First-principles data

subsurface F_i in NiAl(100) (Al termination), fluorine overlayer of 4.5 atoms/nm² (3 per cell), most loosely bound atom at its most stable interstitial site within a depth of 2.15 Å, others left adsorbed
functional: r2SCAN+rVV10 on rescaled rev-vdW-DF2 geometries
remark: the same calculation in rev-vdW-DF2 missed its lab check on pure metals; metastable, as a structure with another adatom moved lies lower; reference state: metastable, as a structure with another adatom moved lies lower
ΔE relative to on-surface F: 4.02 eV